* NbNiSi (space group #62), (001) slab, slab thickness = 10.5 Å: r²SCAN γ_surf 2.87 J m-2
* La₂Sb (space group #62), (001) slab, slab thickness = 10.5 Å: r²SCAN γ_surf 0.84 J m-2
* MnCoAlB₂ (space group #38), (010) slab, slab thickness = 7.2 Å: SevenNet-l3i5 (machine-learned potential) γ_surf 2.70 J m-2
* AcCN2F (space group P21/m), (010) surface, 12.3 Å film: r²SCAN γ_surf 0.75 J m-2
* TaVN (space group #156), (11-20) slab, slab thickness = 7.5 Å: PET-OMat-S (machine-learned potential) γ_surf 2.69 J m-2
* RbKMnF6 (space group F-43m), (110) surface, 8.8 Å film: r²SCAN γ_surf 0.20 J m-2
* ordered Hf₀.₅Zr₀.₅Ge (space group #26), (010) slab, slab thickness = 16.0 Å: r²SCAN γ_surf 2.21 J m-2
* PuGe₃ (space group #221), (111) slab, slab thickness = 4.8 Å: PBEsol+SOC (remark: not the ground state) γ_surf 1.17 J m-2
* Ni₃Au₂In₂ (space group #166), (0001) slab, slab thickness = 6.7 Å: r²SCAN γ_surf 1.23 J m-2
* MgZr₄Rh₅ (space group #123), (110) slab, slab thickness = 9.2 Å: SevenNet-0 (machine-learned potential) γ_surf 1.36 J m-2
* Zr2TaMoC4 (space group R3m), (11-20) surface, 6.4 Å film: SevenNet-l3i5 (machine-learned potential) γ_surf 2.42 J m-2
* ordered Cd₀.₄Zn₀.₆S (space group #8), (010) slab, slab thickness = 3.9 Å: SevenNet-l3i5 (machine-learned potential) γ_surf 0.30 J m-2
* SrMgSe₂ (space group #166), (10-10) slab, slab thickness = 9.5 Å: r²SCAN+SOC (remark: doubtful: the cells may differ in a second way, such as a distortion that only some of them made, so their differences needn't come from the stated change) γ_surf 0.76 J m-2
* niobium oxide arsenate (NbAsO₅) (space group #85), (100) slab, slab thickness = 6.6 Å: HSE06 γ_surf 0.95 J m-2
* LaZnRhGe₂ (space group #119), (100) slab, slab thickness = 4.2 Å: r²SCAN+SOC γ_surf 1.21 J m-2
* FrCuO (space group #63), (100) slab, slab thickness = 9.1 Å: MS0 (remark: doubtful: it includes the strain energy of another functional's geometry) γ_surf 0.22 J m-2
* scheelite strontium tungstate, (101) slab, slab thickness = 14.8 Å: MACE-MPA-0 (machine-learned potential) γ_surf 0.66 J m-2
* ScNbCo2 (space group P4/mmm), (110) surface, 4.3 Å film: PBEsol γ_surf 1.67 J m-2
* HfPt₇ (space group #139), (100) slab, slab thickness = 5.9 Å: PET-OMat-S (machine-learned potential) γ_surf 2.03 J m-2
* MgY₂GeO₆ (space group #148), (11-20) slab, slab thickness = 10.8 Å: HSE06 γ_surf 1.13 J m-2
* W₃Mo₂Ge₂Si₈ (space group #12), (110) slab, slab thickness = 7.8 Å: LDA (remark: doubtful: it includes the strain energy of another functional's geometry) γ_surf 2.74 J m-2
* cesium hydride (CsH) (space group #194), (10-10) slab, slab thickness = 18.6 Å: PET-OMAD-S+D3(BJ) (machine-learned potential) γ_surf 0.33 J m-2
* HfVGe (space group #129), (100) slab, slab thickness = 11.0 Å: r²SCAN+SOC (remark: doubtful: it includes the strain energy of another functional's geometry) γ_surf 2.59 J m-2
* Rb₂MgCl₂Br₂ (space group #139), (100) slab, slab thickness = 7.5 Å: r²SCAN γ_surf 0.24 J m-2